Simulation summary

According to r2SCAN meta-GGA, Al4 Ba1 Te7 in Pmn2₁ has a density of 4.55 g/cm³, an energy above competing phases of 38 meV/atom and a cohesive energy of 3.52 eV/atom. At the r2SCAN meta-GGA level, Ca1 Ge1 H1 Zn1 in P4/nmm shows a density of 4.54 g/cm³, an energy above competing phases of 49 meV/atom, a cohesive energy of 2.89 eV/atom and a states at Fermi level of 0.27 per eV per atom.